{"formula": "Cr2F5", "sg": "#15", "case": "-2.25% uniaxial deformation along [010]", "xc": "LDA+U", "total magnetic moment per atom [μB/atom]": 1.00}
{"formula": "CrNbO4", "sg": "#65", "case": "+1.5% uniaxial deformation along [010]", "xc": "revPBE", "total magnetic moment per atom [μB/atom]": 0.50}